Computed values

Nb₂AuAcO₇ [P4/mmm]; r2SCAN; total magnetic moment per atom: 0.00 μB/atom
Al₄W₃Ge₂ [C2]; r2SCAN; heat of formation: -0.09 eV/atom
Zn₂SiS₄ [Pmn2₁]; an optimally tuned hybrid (PBE-based, with a spin-orbit correction); excess of the minimum direct energy gap over Eg as predicted by the optimally tuned hybrid: 0.03 eV
Th3P4-type Ti3N4 [I-43d]; r2SCAN; total magnetic moment per atom: 0.00 μB/atom